DFT results

Q: What does r2SCAN+rVV10 give for KCaSbI6 (P312)?
A: The mean Bader effective charge Q_B of K is 0.84 e, the mean Bader effective charge Q_B of Ca is 1.52 e, the mean Bader effective charge Q_B of Sb is 1.10 e and the mean Bader effective charge Q_B of I is -0.58 e.

Q: What does DFT-r2SCAN give for Ca3Ni8Pt (R-3m)?
A: The ΔE_f is -0.26 eV/atom.

Task: estimate the r2SCAN+U+rVV10 result for the sodium tungsten chloride NaWCl6 (C2/c).
Answer: cell volume per atom 25.4 Å^3/atom

Q: What does DFT-r2SCAN give for SrRh2Zn3 (Cmcm)?
A: The maximum ρλ over the transport axes is 29.4 ×10⁻¹⁶ Ω m².

Q: What does DFT-HSE06 give for RbPSe3 (P3121)?
A: The calculated energy gap is 1.92 eV.

Q: What does DFT-r2SCAN give for the strontium iron nitride Sr3FeN3 (Cmcm)?
A: The V_zz(Fe) is -9.21 ×10²¹ V/m² and the η of the EFG at Fe is 0.26.

Task: estimate the DFT-r2SCAN result for intermetallic Sr2Cu5Zn4 (Fmmm).
Answer: ΔE_f -0.13 eV/atom

Q: What does r2SCAN+U give for Eu2UF8 (I4/mmm)?
A: The visible light transmittance of a 10 nm film is 98 %, the spectral extent of optical hyperbolicity is 0.00 eV and the mean imaginary part of the interband dielectric function from 800 to 2500 nm is 0.04.